At the PBEsol level, the $\mathrm{Vac_{Ge}}$-$\mathrm{P_{Ge}}$ associate in diamond-cubic Ge (experimental lattice constants, q = -3, C_3v point group) shows a mean distance from P to 3 Ge neighbours (for the defect's P, 64-site cell, one k-point) of 2.395 Å.